{"formula": "CuOsO4", "sg": "I41md", "xc": "r2SCAN meta-GGA", "shear modulus [GPa]": 54, "Young's modulus [GPa]": 147}
{"formula": "rhombohedral LuMo(PO4)3", "sg": "R-3, No. 148", "xc": "r2SCAN meta-GGA", "shear modulus [GPa]": 35, "Young's modulus [GPa]": 85}
{"formula": "tetragonal cesium tetrafluoroaluminate (CsAlF4)", "sg": "I4_1/a, No. 88", "xc": "r2SCAN meta-GGA", "shear modulus [GPa]": 5, "Young's modulus [GPa]": 15}
{"formula": "NbMo2ZnN", "sg": "P4/nmm", "xc": "DFT (PBEsol)", "shear modulus [GPa]": 111, "Young's modulus [GPa]": 283}
{"formula": "hexagonal Ni21Cd5In9Sb7", "sg": "P-6, No. 174", "xc": "r2SCAN meta-GGA", "shear modulus [GPa]": 54, "Young's modulus [GPa]": 141}
{"formula": "tetragonal Ti2Ta18Hg3Cd", "sg": "P4mm, No. 99", "xc": "r2SCAN meta-GGA", "shear modulus [GPa]": 58, "Young's modulus [GPa]": 154}
{"formula": "LaGd", "sg": "P63/mmc", "xc": "r2SCAN meta-GGA", "shear modulus [GPa]": 20, "Young's modulus [GPa]": 48}
{"formula": "orthorhombic SrNbO3", "sg": "Cmcm, No. 63", "xc": "r2SCAN meta-GGA", "shear modulus [GPa]": 81, "Young's modulus [GPa]": 208}
{"formula": "GaTiTe2", "sg": "P63/mmc", "xc": "r2SCAN meta-GGA", "shear modulus [GPa]": 25, "Young's modulus [GPa]": 62}
{"formula": "KCuZrTeSe2", "sg": "P21/m", "xc": "r2SCAN meta-GGA", "shear modulus [GPa]": 18, "Young's modulus [GPa]": 46}
{"formula": "trigonal Ta6MoN7", "sg": "P3_1, No. 144", "xc": "r2SCAN meta-GGA", "shear modulus [GPa]": 252, "Young's modulus [GPa]": 614}
{"formula": "CoAl3", "sg": "Pnma", "xc": "r2SCAN meta-GGA", "shear modulus [GPa]": 57, "Young's modulus [GPa]": 148}
{"formula": "rhombohedral ZnBeTe2", "sg": "R3m, No. 160", "xc": "r2SCAN+rVV10", "shear modulus [GPa]": 32, "Young's modulus [GPa]": 80}
{"formula": "pseudobrookite Sc2TiO5", "xc": "r2SCAN meta-GGA", "shear modulus [GPa]": 70, "Young's modulus [GPa]": 185}
{"formula": "tetragonal Sc2HfTiOs4", "sg": "I4/mmm, No. 139", "xc": "r2SCAN meta-GGA", "shear modulus [GPa]": 104, "Young's modulus [GPa]": 268}
{"formula": "tetragonal Na7EuBe8SiO4(AsO4)7", "sg": "I-4, No. 82", "xc": "r2SCAN meta-GGA", "shear modulus [GPa]": 40, "Young's modulus [GPa]": 100}
{"formula": "monoclinic NaNi2AlO6", "sg": "Cc, No. 9", "xc": "r2SCAN+U+rVV10", "shear modulus [GPa]": 47, "Young's modulus [GPa]": 118}
{"formula": "monoclinic WPt3", "sg": "C2/m, No. 12", "xc": "r2SCAN meta-GGA", "shear modulus [GPa]": 126, "Young's modulus [GPa]": 332}
{"formula": "orthorhombic Rb3TaO4", "sg": "Pnma, No. 62", "xc": "r2SCAN meta-GGA", "shear modulus [GPa]": 7, "Young's modulus [GPa]": 21}
{"formula": "tetragonal Ni2Sn5", "sg": "I4/mmm, No. 139", "xc": "DFT-LDA", "shear modulus [GPa]": 32, "Young's modulus [GPa]": 86}
{"formula": "La3GeC", "sg": "Pm-3m", "xc": "r2SCAN+rVV10", "shear modulus [GPa]": 43, "Young's modulus [GPa]": 106}
{"formula": "rhombohedral PbCd2Br6", "sg": "R-3m, No. 166", "xc": "r2SCAN+rVV10", "shear modulus [GPa]": 9, "Young's modulus [GPa]": 23}
{"formula": "cubic lanthanum stannate (La2Sn2O7)", "sg": "Fd-3m, No. 227", "xc": "r2SCAN+rVV10", "shear modulus [GPa]": 87, "Young's modulus [GPa]": 223}
{"formula": "orthorhombic Sr3NiCu2", "sg": "Cmcm, No. 63", "xc": "r2SCAN meta-GGA", "shear modulus [GPa]": 11, "Young's modulus [GPa]": 28}